DFT-r2SCAN predicts that As on N's site next to P on N's site in wurtzite GaN (P63mc) (charge +2) has a Bader charge of Ga (one atom 1.9 Å from the defect's centre) of 1.28 e, a Bader charge of Ga (mean over 2 atoms 2.7 Å from the defect's centre) of 1.48 e, a Bader charge of Ga (mean over 2 atoms 2.8 Å from the defect's centre) of 1.46 e, a Bader charge of N (mean over 2 atoms 2.9 Å from the defect's centre) of -1.60 e, a Bader charge of N (mean over 2 atoms 3.1 Å from the defect's centre) of -1.57 e and a Bader charge of N (one atom 3.5 Å from the defect's centre) of -1.60 e.